DFT results

We ran r²SCAN+D3(BJ) on GaAl3N4 (Cm) (Cm order with 42% unlike pairs) (remark: doubtful: it includes the strain energy of another functional's geometry) and found that its energy relative to the Pm order is 0.971 meV/atom.
We ran PET-MAD-S 1.6 (machine-learned potential) on Ga2AlAs2Sb (I-4m2) (remark: without LO-TO splitting) and found that its top optical phonon is 361 cm⁻¹.
When GaVC₂ (P6₃mc) is calculated with PET-OMat-S (machine-learned potential), the energy of formation is 0.40 eV per atom.
When orthorhombic TiTaGe$_4$ (F222, No. 22) ((100) biaxial strain, ε = +0.5%) is calculated with PBE, the longest distance from Ta to its first shell of neighbours is 2.923 Å and the strain normal to the (100) plane is -0.287 %.